| Crystal | Space group | System | Functional | Result |
|---|---|---|---|---|
| CrMo2F9 | Cmcm | - | r2SCAN+U | density 3.59 g/cm^3; formation energy ΔE_cp relative to the most competing phases 25 meV/atom |
| MnAlGe2 | Cmcm | double counting: fixed, bands: pbesol, kelvin: 600 | PBEsol+DMFT at 600 K with a fixed double counting, paramagnetic | DMFT bandgap E_g in the PM phase 0.0 eV; mass enhancement m*/m from DFT+DMFT 2.24; γ_DMFT per f.u. 8.6 mJ/(mol K²); maximum persistent local moment μ_loc (one Cartesian component, paramagnetic DMFT) 0.76 μB; largest equal-time local moment ⟨m_z²⟩^(1/2) from dynamical mean-field theory (DMFT) 2.06 μB |
| NaZnAsO4 | P63 | - | HSE06 hybrid DFT | volume 14 A^3/atom |
| Os4Ge3 | Pnma | non-spin-polarized | r2SCAN meta-GGA | E_form 0.3 eV/atom |